mixed H/F-terminated Si(111) obtained by exchanging 7.8 H per nm² for F on the fully H-capped top Si atoms, one impact of a neutral 25 eV Ar atom, normal incidence, aimed 0.1 Å from the highest Si atom, on a line passing 0.10 Å from an F 1.6 Å above the top and 0.10 Å from an Si at the top, slab at 0 K | r2SCAN+rVV10 on r2SCAN geometries (remark: not checked against measurements; one trajectory, not a mean) | net energy change of the relaxed slab plus any departed species at rest, relative to the pristine slab and the free projectile: 7.88 eV
hydroxylated monoclinic HfO2(001), with 7.6 bridging OH per nm², after adding 7.6 HF per nm², one impact of a neutral 25 eV Ar atom, incident along the normal, aimed at a point 0.1 Å from the highest Hf atom, on a line that passes 0.70 Å from F at the top and 1.99 Å from H at the top, slab at 0 K | PBEsol on r2SCAN geometries (remark: not checked against measurements; a longer run might end differently; one trajectory, not a mean) | net energy change of the relaxed slab plus any departed species at rest, relative to the pristine slab and the free projectile: 2.84 eV
unpassivated a-Al2O3, one impact of a neutral 15 eV Ar atom, normal incidence, aimed 0.1 Å from the highest Al atom, along a line passing 0.10 Å from Al 0.5 Å below the top and 1.69 Å from O at the top, slab at 0 K | PBEsol on r2SCAN geometries (remark: not checked against measurements; one trajectory, not a mean; a learned potential made the glass) | net energy change of the relaxed slab plus any departed species at rest, relative to the pristine slab and the free projectile: 0.36 eV
α-quartz SiO2(0001) bearing 9.7 nm⁻² geminal silanols, OH-to-F exchanged at 6.3 nm⁻², one impact of a neutral 50 eV Ar atom, normal incidence, impact line 0.42 Å from a top F atom and 1.70 Å from a H atom 0.1 Å below the top, slab at 0 K | RPBE on r2SCAN geometries (remark: not checked against measurements; a longer run might end differently; one trajectory, not a mean) | net energy change of the relaxed slab plus any departed species at rest, relative to the pristine slab and the free projectile: 0.22 eV
pristine W(100), one impact of a neutral 25 eV He atom, normal incidence, impact parameters 1.21 Å and 1.58 Å to two topmost W atoms, T = 0 K | RPBE on r2SCAN geometries (remark: not checked against measurements; the slab is thin for this impact; one trajectory, not a mean) | ΔE_lasting = E(relaxed slab with He) + E(whatever left it, at rest) − E(untouched slab) − E(free He): 6.13 eV
a-Si3N4 with F and NH after structural rearrangement, one impact of a neutral 35 eV Ar atom, normal incidence, aim point 0.1 Å from the highest-lying Si, line–atom distances 0.69 Å (F, 0.6 Å above top) and 0.10 Å (Si, 0.8 Å below top), 0 K slab | RPBE on r2SCAN geometries (remark: not checked against measurements; a longer run might end differently; one trajectory, not a mean; a learned potential made the glass) | net energy change of the relaxed slab plus any departed species at rest, relative to the pristine slab and the free projectile: 2.58 eV